According to r2SCAN+rVV10, the reaction [C6H6N]* + MoCl5 → Cl* + [C6H6N]MoCl4 at a full inhibitor layer of aniline (bound by aniline + OH* → C6H6N* + H2O; 2.7 per nm²) on amorphous TiO2 with 4.1 OH per nm² (1.46 nm² cell) (remark: not checked against measurements; from a constrained structure, not a true saddle; one patch of a glass that a learned potential made; the products lie above the transition state) has a saddle-point energy relative to the isolated reactants of -1.33 eV. According to optB88-vdW//r2SCAN+rVV10, the reaction [C4H9S]* + Hf(OiPr)4 → OiPr* + [C4H9S]Hf(OiPr)3 (Hf(OiPr)4 = tetraisopropoxohafnium) at a full inhibitor layer of butanethiol (bound by BuSH → C4H9S* + ½ H2; 5.7 per nm²) on clean Ru(0001) (1.57 nm² supercell) (remark: not checked against measurements; a structure isn't fully relaxed; a surface atom is drawn up, over an unknown barrier; an inhibitor lifts off the surface, over an unknown barrier; from a constrained structure, not a true saddle) has a saddle-point energy relative to the isolated reactants of 5.61 eV and an activation energy from the adsorbed state of 6.73 eV. According to r2SCAN+rVV10, the reaction Ga-O + H2O → Ga-OH + H-O of one molecule with one Ga-O bond in Ga2O3 glass (scission of a representative 1.82 Å bond, with 4 O around the attacked gallium and 3 Ga around the leaving oxygen, whose other bonds lie 119° and 133° from it) (remark: barely checked against measurements; a learned potential made the glass; other bonds change too; probably about 0.2 eV too low, to judge by coupled cluster on molecules; the search is unsure in glasses with a metal; the attacked bond doesn't fully break) has a transition-state energy relative to the gas-phase molecule and pristine glass of 1.08 eV and an E_act with respect to the molecule's most favorable state next to the bond of 1.95 eV. According to rev-vdW-DF2//r2SCAN+rVV10, the reaction O-H* + Ru(EtCp)2 → O-Ru(EtCp)* + EtCpH (Ru(EtCp)2 = bis(ethylcyclopentadienyl)ruthenium) at a full inhibitor layer of (dimethylamino)trimethylsilane (bound by SiMe3(NMe2) + H* → SiC3H9* + C2H7N; 3.9 per nm²) on a-Ta2O5 with a surface OH coverage of 4.7 per nm² (1.27 nm² supercell) (remark: not checked against measurements; from a constrained structure, not a true saddle; one patch of a glass that a learned potential made; the slab has a lower form) has a saddle-point energy relative to the isolated reactants of 6.13 eV and a ΔETS, inhibited minus uninhibited surface, each at its best site of 5.85 eV. According to ωB97M-V//r2SCAN+rVV10, the reaction Hf(OiPr)4 → Hf(OiPr)3* + OiPr* (Hf(OiPr)4 = tetraisopropoxohafnium) on amorphous Al2O3 with 7.2 OH per nm² (2.22 nm² cell) (remark: r2SCAN+rVV10 missed its lab check on barriers; a higher saddle may lie on the way; an unconfirmed saddle; one patch of a glass that a learned potential made; other bonds change too; the saddle may be that of another motion; the slab has a lower form) has a saddle-point energy relative to the isolated reactants of -2.93 eV. At the HSE06-D3(BJ)//r2SCAN+rVV10 level, the reaction O-[C3H9Si]* + Hf(MeCp)2Me2 → O-Hf(MeCp)2Me* + [C3H9Si]Me (Hf(MeCp)2Me2 = dimethylbis(methylcyclopentadienyl)hafnium) at a full inhibitor layer of (dimethylamino)trimethylsilane (bound by SiMe3(NMe2) + H* → SiC3H9* + C2H7N; 2.5 per nm²), less one molecule per cell, on a-HfO2 with a surface OH coverage of 6.7 per nm² (1.19 nm² supercell) (remark: not checked against measurements; a higher saddle may lie on the way; an unconfirmed saddle; one patch of a glass that a learned potential made) shows a saddle-point energy relative to the isolated reactants of 2.23 eV and an activation energy from the adsorbed state of 3.52 eV. According to optB88-vdW//r2SCAN+rVV10, the reaction Ru(PhEt)(Et-chd) → Ru(PhEt)* + Et-chd* (Ru(PhEt)(Et-chd) = (1-ethyl-1,4-cyclohexadiene)(ethylbenzene)ruthenium) on bare W(110) (1.13 nm² cell) (remark: r2SCAN+rVV10 missed its lab check on barriers; from a constrained structure, not a true saddle) has a saddle-point energy relative to the isolated reactants of -3.97 eV. At the rev-vdW-DF2//r2SCAN+rVV10 level, the reaction O-H* + HfCp(OMe)3 → O-Hf(C5H5)(OMe)2* + MeOH (HfCp(OMe)3 = (cyclopentadienyl)trimethoxohafnium) on OH-terminated wz-CoO(0001), 5.7 bridge-bonded OH per nm², a model for cobalt's native oxide (1.40 nm² supercell) (remark: r2SCAN+rVV10 missed its lab check on barriers; this method nearly closes the oxide's gap) shows a saddle-point energy relative to the isolated reactants of -1.37 eV. At the optB88-vdW//r2SCAN+rVV10 level, the reaction [C4H9S]* + HfCp2Cl2 → Cl* + [C4H9S]Hf(C5H5)2Cl (HfCp2Cl2 = dichlorobis(cyclopentadienyl)hafnium) at a full inhibitor layer of butanethiol (bound by BuSH → C4H9S* + ½ H2; 6.1 per nm²), less one molecule per cell, on clean Cu(111) (1.48 nm² supercell) (remark: not checked against measurements; an inhibitor lifts off the surface, over an unknown barrier; from a constrained structure, not a true saddle) shows a saddle-point energy relative to the isolated reactants of 2.44 eV and an activation energy from the adsorbed state of 3.28 eV. At the rev-vdW-DF2//r2SCAN+rVV10 level, the reaction O-[C4H12NSi]* + Hf(OiPr)4 → O-Hf(OiPr)3* + [C4H12NSi]OiPr (Hf(OiPr)4 = tetraisopropoxohafnium) at a full inhibitor layer of bis(dimethylamino)dimethylsilane (bound by SiMe2(NMe2)2 + H* → SiC4H12N* + C2H7N; 2.1 per nm²) on amorphous SiO2 with 4.1 OH per nm² (1.45 nm² cell) (remark: not checked against measurements; an unconfirmed saddle; one patch of a glass that a learned potential made; the slab has a lower form) shows a saddle-point energy relative to the isolated reactants of 0.98 eV and an activation energy from the adsorbed state of 1.89 eV. At the HSE06-D3(BJ)//r2SCAN+rVV10 level, the reaction N-H* + Ru(tmm)(CO)3 → N-Ru(CO)3(tmm·H)* (Ru(tmm)(CO)3 = tricarbonyl(trimethylenemethane)ruthenium) at a full inhibitor layer of dichlorodimethylsilane (bound by SiMe2Cl2 + H* → SiC2H6Cl* + HCl; 2.6 per nm²) on a-Si3N4 with 4.3 NH2/nm² and 4.3 NH/nm² (1.16 nm² supercell) (remark: not checked against measurements; from a constrained structure, not a true saddle; its edge-sharing tetrahedra may be unusually reactive; one patch of a glass that a learned potential made; the slab has a lower form) shows a saddle-point energy relative to the isolated reactants of 2.15 eV, an activation energy from the adsorbed state of 2.73 eV and a ΔETS, inhibited minus uninhibited surface, each at its best site of 1.79 eV. According to r2SCAN+rVV10, the reaction PH3(g) → PH2* + H* (dissociative adsorption) at the two atoms of one dimer (bare Ge and bare Ge) on clean Si0.75Ge0.25(001)-(2×1) with ain-plane = a_Si (ε = −1.0%) (2.36 nm² surface cell) (remark: this method missed its lab check on barriers; one random arrangement of the alloy) has an energy of the transition state above the separated reactants of -0.18 eV and an activation energy of the reverse reaction of 1.42 eV. According to optB88-vdW//r2SCAN+rVV10, the reaction O-H* + HfCl4 → O-HfCl3* + HCl at a full inhibitor layer of (dimethylamino)trimethylsilane (bound by SiMe3(NMe2) + H* → SiC3H9* + C2H7N; 2.7 per nm²) on a-WO3 surface (4.1 OH nm⁻²) representing the native oxide of tungsten (1.46 nm² supercell) (remark: not checked against measurements; from a constrained structure, not a true saddle; one patch of a glass that a learned potential made; the true top may be higher) has a saddle-point energy relative to the isolated reactants of 1.32 eV, an activation energy from the adsorbed state of 1.86 eV and a ΔETS, inhibited minus uninhibited surface, each at its best site of 2.10 eV. At the optB88-vdW//r2SCAN+rVV10 level, the reaction MoO2Cl2 → MoO2Cl* + Cl* at a full inhibitor layer of (dimethylamino)trimethylsilane (bound by SiMe3(NMe2) → SiC5H14N* + ½ H2; 1.8 per nm²) on clean Pt(111) (1.67 nm² supercell) (remark: not checked against measurements) shows a saddle-point energy relative to the isolated reactants of -0.78 eV, a ΔETS, inhibited minus uninhibited surface, each at its best site of 0.32 eV and an E(adsorbed products) − E(separated reactants) of -0.86 eV. At the r2SCAN on r2SCAN+rVV10 geometries level, the reaction Si-C + H2O → Si-OH + H-C of one molecule with one Si-C bond in hydrogenated amorphous silicon carbide (a-SiC:H, 42 at.% H, Si40C44H60 cell) (at one 1.91 Å bond picked for a low product, with the attacked Si bonded to 1 H and 3 C, and the leaving C to 1 H and 3 Si at angles of 101°, 103° and 131° to the bond) (remark: barely checked against measurements; the glass is a bond-switching model; probably about 0.2 eV too low, to judge by coupled cluster on molecules) shows a transition-state energy relative to the gas-phase molecule and pristine glass of 1.43 eV and an E_act with respect to the molecule's most favorable state next to the bond of 1.43 eV. At the rev-vdW-DF2 on r2SCAN+rVV10 geometries level, the reaction Si-O + H2O → Si-OH + H-O of one molecule with one Si-O bond in amorphous ZrSiO4 (at one 1.67 Å bond picked for a low transition state, with the attacked Si bonded to 4 O, and the leaving O to 1 Si and 2 Zr at angles of 98° and 105° to the bond) (remark: barely checked against measurements; a learned potential made the glass; probably about 0.2 eV too low, to judge by coupled cluster on molecules; the search is unsure in glasses with a metal) shows a transition-state energy relative to the gas-phase molecule and pristine glass of 0.08 eV. According to r2SCAN on r2SCAN+rVV10 geometries, the reaction Si-C + H2O → Si-OH + H-C of one molecule with one Si-C bond in non-crystalline SiOCN with 11 atom % H (represented by Si40O40N18C10H14) (scissile bond of 1.98 Å chosen to give a low-energy transition structure, attacked Si center bearing 3 O and 1 C, departing C bearing 2 H and 2 Si, angled 101°, 102° and 140° from that bond) (remark: barely checked against measurements; the glass is a bond-switching model; probably about 0.2 eV too low, to judge by coupled cluster on molecules) has a transition-state energy relative to the gas-phase molecule and pristine glass of 0.84 eV and an E_act with respect to the molecule's most favorable state next to the bond of 0.52 eV. According to RPBE//r2SCAN+rVV10, the reaction O-H* + SiHCl3 → O-SiHCl2* + HCl (first ligand exchange) on a-InGaZnO4 at a surface coverage of 6.9 OH/nm² (1.16 nm² supercell) (remark: r2SCAN+rVV10 missed its lab check on barriers; a higher saddle may lie on the way; one patch of a glass that a learned potential made) has a ΔETS (vs. separated reactants) of 0.16 eV and a reverse activation energy relative to the adsorbed products of 0.38 eV. At the ωB97M-V//r2SCAN+rVV10 level, the reaction O-H* + HfCl4 → O-HfCl3* + HCl on hydroxylated ZrO2(-111) in the monoclinic phase, with 4.5 bridging OH/nm² (1.33 nm² supercell) (remark: r2SCAN+rVV10 missed its lab check on barriers; a higher saddle may lie on the way; an unconfirmed saddle; the saddle covers only part of the step; the saddle may be that of another motion) shows a saddle-point energy relative to the isolated reactants of -2.41 eV. According to r2SCAN on r2SCAN+rVV10 geometries, the reaction Si-O + H2O → Si-OH + H-O of one molecule with one Si-O bond in amorphous CaMgSi2O6 (lowest found in a search over such bonds) (remark: barely checked against measurements; a learned potential made the glass; probably about 0.2 eV too low, to judge by coupled cluster on molecules; the search is unsure in glasses with a metal) has a transition-state energy relative to the gas-phase molecule and pristine glass of -0.02 eV. At the PBE0-D3(BJ) on r2SCAN+rVV10 geometries level, the reaction Si-OH + HCl → Si-Cl + H2O of one molecule with one Si-OH bond in amorphous SiO2 with one OH group to six Si (modelled as Si36O75H6) (at one 1.62 Å bond picked as typical, with the attacked Si bonded to 4 O, and the leaving O to 1 H and 1 Si at an angle of 115° to the bond) (remark: barely checked against measurements; the glass is a bond-switching model; probably about 0.2 eV too low, to judge by coupled cluster on molecules; leaves out any barrier to the bond's final parting) shows a transition-state energy relative to the gas-phase molecule and pristine glass of 1.01 eV and an E_act with respect to the molecule's most favorable state next to the bond of 1.16 eV. According to rev-vdW-DF2//r2SCAN+rVV10, the reaction [C2H5O]* + MoCl5 → Cl* + [C2H5O]MoCl4 at a full inhibitor layer of ethanol (bound by EtOH + OH* → C2H5O* + H2O; 3.4 per nm²) on amorphous MoO3 with 4.1 × 10¹⁴ OH/cm² (model of Mo native oxide) (1.46 nm² supercell) (remark: not checked against measurements; from a constrained structure, not a true saddle; one patch of a glass that a learned potential made; the products lie above the transition state) has a saddle-point energy relative to the isolated reactants of -0.64 eV. At the PBE0-D3(BJ) on r2SCAN+rVV10 geometries level, the reaction Si-C + HBr → Si-Br + H-C of one molecule with one Si-C bond in amorphous hydrogenated silicon carbonitride (a-SiCN:H) containing 39 at.% hydrogen (Si36N22C28H54 model) (at one 1.87 Å bond picked for a low product, with the attacked Si bonded to 1 H, 1 N and 2 C, and the leaving C to 4 Si at angles of 104°, 108° and 129° to the bond) (remark: barely checked against measurements; the glass is a bond-switching model; probably about 0.2 eV too low, to judge by coupled cluster on molecules; the highest of 2 saddles) shows a transition-state energy relative to the gas-phase molecule and pristine glass of 0.83 eV and an E_act with respect to the molecule's most favorable state next to the bond of 1.30 eV. At the r2SCAN+rVV10 level, the reaction Si-O + HF → Si-F + H-O of one molecule with one Si-O bond in glassy SiO_x at x = 1.5 (Si44O66 structural model) (a single typical 1.64 Å bond between the attacked Si (bound to 4 O) and the leaving O (bound to 2 Si, bond angle 124°)) (remark: barely checked against measurements; the glass is a bond-switching model; probably about 0.2 eV too low, to judge by coupled cluster on molecules; the highest of 2 saddles) shows a transition-state energy relative to the gas-phase molecule and pristine glass of 1.03 eV and an E_act with respect to the molecule's most favorable state next to the bond of 1.56 eV.